Calculated properties

With r²SCAN+rVV10, we obtain for monoclinic Sb(SO4)(OH)·H2O (P2_1/c) a mean Bader basin volume (Sb) of 16.8 Å³, a mean Bader basin volume (H) of 1.6 Å³, a mean Bader basin volume (S) of 3.5 Å³ and a mean Bader basin volume (O) of 15.2 Å³.
Calculations on monoclinic La-Ru-Rh-Pt compound La8RuRhPt2 (P2/m) with r²SCAN yield a mean Bader basin volume (La) of 30.0 Å³, a mean Bader basin volume (Ru) of 36.4 Å³, a mean Bader basin volume (Rh) of 36.9 Å³ and a mean Bader basin volume (Pt) of 40.5 Å³.
With r²SCAN, we obtain for cubic barium copper germanide BaCuGe (P2_13) a mean Bader basin volume (Ba) of 28.2 Å³, a mean Bader basin volume (Cu) of 19.9 Å³ and a mean Bader basin volume (Ge) of 27.4 Å³.
Calculations on orthorhombic barium strontium magnesium sulfide BaSrMgS3 (Pnma) with r²SCAN+rVV10 yield a mean Bader basin volume (Ba) of 25.9 Å³, a mean Bader basin volume (Sr) of 19.5 Å³, a mean Bader basin volume (Mg) of 6.2 Å³ and a mean Bader basin volume (S) of 34.2 Å³.
Calculations on Ba2Pt4AgZn3 (P-4m2) with r²SCAN yield a mean Bader basin volume (Ba) of 23.9 Å³, a mean Bader basin volume (Pt) of 24.9 Å³, a mean Bader basin volume (Ag) of 19.5 Å³ and a mean Bader basin volume (Zn) of 14.2 Å³.
With r²SCAN, we obtain for cubic Mg-Ir-Cu-Zn compound MgIrCuZn (F-43m) a mean Bader basin volume (Mg) of 5.0 Å³, a mean Bader basin volume (Ir) of 24.3 Å³, a mean Bader basin volume (Cu) of 14.2 Å³ and a mean Bader basin volume (Zn) of 11.9 Å³.
Calculations on monoclinic manganese indium chromium sulfide MnIn2Cr2S6 (C2/m) with r²SCAN yield a mean Bader basin volume (Mn) of 11.2 Å³, a mean Bader basin volume (In) of 17.1 Å³, a mean Bader basin volume (Cr) of 10.4 Å³ and a mean Bader basin volume (S) of 24.6 Å³.
Calculations on orthorhombic magnesium vanadium boride MgVB3 (Cmcm) with r²SCAN yield a mean Bader basin volume (Mg) of 5.5 Å³, a mean Bader basin volume (V) of 8.4 Å³ and a mean Bader basin volume (B) of 11.0 Å³.
With r²SCAN, we obtain for orthorhombic Ti-Nb-In compound Ti3NbIn (Cmcm) a mean Bader basin volume (Ti) of 14.1 Å³, a mean Bader basin volume (Nb) of 23.0 Å³ and a mean Bader basin volume (In) of 26.7 Å³.
Calculations on hexagonal lithium iron aluminum hydride LiFeAlH6 (P6_3) with r²SCAN yield a mean Bader basin volume (Li) of 3.5 Å³, a mean Bader basin volume (Fe) of 11.3 Å³, a mean Bader basin volume (Al) of 4.6 Å³ and a mean Bader basin volume (H) of 8.4 Å³.
Calculations on tetragonal V-Mo-Ru compound V14MoRu (P4/mmm) with r²SCAN yield a mean Bader basin volume (V) of 12.5 Å³, a mean Bader basin volume (Mo) of 19.1 Å³ and a mean Bader basin volume (Ru) of 20.2 Å³.
With r²SCAN, we obtain for Cu3Se2Cl2 (P2/m) a mean Bader basin volume (Cu) of 13.8 Å³, a mean Bader basin volume (Se) of 24.5 Å³ and a mean Bader basin volume (Cl) of 24.9 Å³.
With r²SCAN, we obtain for Ca2Ni2Ga3 (C2/m) a mean Bader basin volume (Ca) of 14.4 Å³, a mean Bader basin volume (Ni) of 18.4 Å³ and a mean Bader basin volume (Ga) of 20.5 Å³.
With r²SCAN, we obtain for Hf2IrGa3 (Cm) a mean Bader basin volume (Hf) of 14.4 Å³, a mean Bader basin volume (Ir) of 23.6 Å³ and a mean Bader basin volume (Ga) of 16.4 Å³.
With r²SCAN+rVV10, we obtain for triclinic C16H18Br2N2NiO2S4 (P-1) a mean Bader basin volume (Br) of 38.7 Å³.
Calculations on monoclinic yttrium silver germanide Y2AgGe2 (C2/m) with r²SCAN yield a mean Bader basin volume (Y) of 17.2 Å³, a mean Bader basin volume (Ag) of 21.8 Å³ and a mean Bader basin volume (Ge) of 25.9 Å³.